First-principles data

KAsS2 (R-3m) was studied in GGA-PBEsol, where its ΔH_f equals -0.60 eV per atom. Within PET-OMat-S (machine-learned potential), ZrTaC2 (P-6m2) is found to have a ΔH_f of -0.69 eV per atom. NaLi2F3 (Immm) was studied in PET-MAD-S 1.6+D3(BJ) (machine-learned potential), where its ΔH_f equals -3.12 eV per atom. Within LDA, Cs3BrCl2 (P-3m1) is found to have a ΔH_f of -2.14 eV per atom.